Calculated properties

Crystal	System	Functional	Remark	Reacting H-O distance at the transition state (shorter of two) [Å]	Reacting H-O distance at the transition state (longer of two) [Å]	Reacting Hf-O distance at the transition state (shorter of two) [Å]	Reacting Hf-O distance at the transition state (longer of two) [Å]
OH-terminated amorphous HfO2 (6.7 OH nm⁻²)	reaction O-H* + HfCp(OMe)3 → O-Hf(C5H5)(OMe)2* + MeOH (HfCp(OMe)3 = (cyclopentadienyl)trimethoxohafnium) at a full inhibitor layer of butanethiol (bound by BuSH + OH* → C4H9S* + H2O; 3.3 per nm²), less one molecule per cell,, 1.19 nm² supercell	r2SCAN+rVV10	one patch of a glass that a learned potential made	1.20	1.21	2.14	2.17